Computed values

Task: estimate the r2SCAN+rVV10 result for a surface Ta atom (bonded to 5 N, and to C of the adsorbate; 0.5 Å below the adsorbate-free surface's top heavy atom; one of 2 alike) beside reacted InMe3 (split into CH3In (on Ta) and 2 × CH3 (on Ta)) on distorted, bare (100) slab of cubic TaN (0.65 nm⁻² coverage) (remark: the thin slab distorts; the surface is metastable, as it has a lower form; other products may be lower).
Answer: smallest bond length d(Ta–N) 2.17 Å, largest bonded Ta–N distance 2.34 Å and surface–adsorbate Ta–C bond length 2.23 Å

Task: estimate the HSE06 hybrid DFT result for one H substituting for O in amorphous In-Ga-Zn oxide (In:Ga:Zn = 1:4:1) (remark: a learned potential made the glass; not checked against measurements).
Answer: standard deviation over sites of the lowest single-hop barrier, charge +1, from H on metal to a hydroxyl 0.16 eV and standard deviation over sites of the lowest single-hop migration barrier for H moving between metal atoms, charge state +1 0.75 eV